With HSE06, we obtain for MgZnCdSe₂Te (P1, No. 1) (remark: doubtful: it includes the strain energy of another functional's geometry) an E_mix (ref. MgZn₂Se₂Te and MgCd₂Se₂Te, both Cm) of 2.048 meV/atom.